{"compound": "KNa2YBrCl5", "space_group": "P1", "method": "HSE06", "average distance between Br and its 4 nearest neighbours [angstrom]": 3.028}